Computed values

When the (001) surface of Na4UO5 (space group I4/m) (4.6 Å film) is calculated with PBEsol+U, the ionization potential (IP) is 4.35 eV. When Ti₂Ni₂GeSi (space group Pmc2₁) is calculated with PBEsol, the electronic DOS in a window of about ±0.4 eV centered on the Fermi energy is 0.536 states/eV per atom. When Ca substituting for Cu in CuSiO3 (space group Pmma) (1 in 8) is calculated with HSE06+D3(BJ) (remark: not the ground state), the calculated electronic gap between occupied and empty levels is 3.900 eV, the total spin magnetic moment of the cell is 7 μ_B and the largest local spin magnetic moment μ_spin is 0.783 μ_B. When the neutral Ta(Mo) defect (site 2 of 2) in TaWMo₂N₄ (space group C2) (24 atoms/cell) is calculated with r2SCAN+SOC, the electronic DOS in a window of about ±0.4 eV centered on the Fermi energy is 0.465 states/eV per atom.